First-principles data

r2SCAN gives GaSbS2 (space group P2/c) a mean distance from Sb to its 2 nearest neighbours of 2.707 Å. r2SCAN gives SrSb₃ (space group C2/m) a mean distance from Sb to its 2 nearest neighbours of 2.831 Å. r2SCAN predicts that Sr4Mg2Sb3As (space group Cm) has a mean distance from Sb to its 2 nearest neighbours of 2.931 Å and a mean distance from As to its 2 nearest neighbours of 2.707 Å.